First-principles data

HSE06@PBE gives GaIn2BP4 in Pm a computed min. direct gap of 0.817 eV.